crystal, symmetry, method, remark, "energy of mixing ΔE_mix (reference states: KNa₂TlCl₄ and KNa₂TlBr₄, both in space group P2/m) [meV per atom]"
KNa₂TlBr₂Cl₂, No. 10, PBEsol+D3(BJ), doubtful: it includes the strain energy of another functional's geometry, 12.33